First-principles data

formula	symmetry	theory	mixing enthalpy with respect to R3c ZnTiO₃ and R3c ZnSnO₃ [meV atom⁻¹]
Zn₂TiSnO₆	R3	rigid-ion Morse (force field)	0.620